Crystal & Symmetry & Theory & Energy relative to the Pna21 ordering [meV/atom] \\
\hline
ZnGeN2 & No. 31 & PW91 & 142.1 \\